DFT results

At the r²SCAN level, MgLa2NbO6 [R-3, no. 148] shows an average DOS within approximately ±0.2 eV of the Fermi level of 0.446 states/eV per atom.